Pd2AuZn5 [I4/mmm]
functional: r²SCAN
absorptive part ε_2 of the interband dielectric function averaged from 800 to 2500 nm: 50